Computed values

Q: What does GGA-PBE give for ordered W₀.₂₅Mo₀.₇₅ in R3̄m, no. 166 (ε_[11̄00] = +1.2%, uniaxial)?
A: The atomic volume is 16 Å³ per atom.

Q: What does PET-OMAD-S (machine-learned potential) give for ordered Ga₀.₇₅Al₀.₂₅P₀.₂₅As₀.₇₅ in Pm, no. 6?
A: The formation energy from the elements is -0.4 eV atom⁻¹.